formula; symmetry; method; remark; energy of formation [eV per atom]
Ca2LaAgSe4; Cmmm; r2SCAN+D3(BJ); doubtful: it includes the strain energy of another functional's geometry; -1.88
BaSrHg2Sb2; P-3m1; SCAN; doubtful: it includes the strain energy of another functional's geometry; -0.77
K2SI3Br3; Fmm2; LDA; -; -1.04
Pt2Se3; Cmcm; MACE-MPA-0 (machine-learned potential); doubtful: it includes the strain energy of another functional's geometry; -0.20
Hg2Zn3Se3Te2; Cm; TM; doubtful: it includes the strain energy of another functional's geometry; -0.31
Sr2IrPt3Al4; P-4m2; HSE06; -; -1.03
RbLiCdSe2; I-4m2; PBEsol; -; -1.03
RbTlRuF6; F-43m; SevenNet-l3i5 (machine-learned potential); -; -2.12
Hf2STe3; P-3m1; SOGGA; doubtful: it includes the strain energy of another functional's geometry; -0.96
TaMo2Si2C5; P3m1; RPA@r2SCAN; -; 0.17
C18H15ClF3NO; P1; r2SCAN+D3(BJ); -; -0.31
Mg4Sb2N; I4/mmm; PET-OMat-S (machine-learned potential); -; -0.48
Sc4Te3Se; Fm-3m; r2SCAN; -; -1.36
Na2MgH4; I4/mmm; PBEsol; -; -0.21
PbZn2SnS4; Pmmm; HSE06; doubtful: it includes the strain energy of another functional's geometry; -0.36
MgCd6S7; R3m; GAM; doubtful: it includes the strain energy of another functional's geometry; -0.62
CoCuAl3; I4mm; PET-OMat-S (machine-learned potential); doubtful: it relaxed to a cell whose proportions differ from the given one's by over 8%; -0.29
Hf2AlSi2; Immm; SCAN+rVV10; doubtful: it includes the strain energy of another functional's geometry; -0.65
ScZn3AlO6; R3m; SevenNet-0 (machine-learned potential); -; -2.29
Zr2ScN; P6_3/mmc; r2SCAN; -; -1.00
Ir4AgGa3; P4/mmm; PBEsol; -; -0.18
Sn2Se3Te; P3m1; PET-OMat-S (machine-learned potential); doubtful: it includes the strain energy of another functional's geometry; -0.10
BaSrAg2P2; P-3m1; MACE-MPA-0 (machine-learned potential); -; -0.76
TaMoCo3Cu; R3m; SOGGA11; doubtful; 0.04